[DFT-HSE06] CrLa3Se6 (Pnnm): calculated band gap = 0.64 eV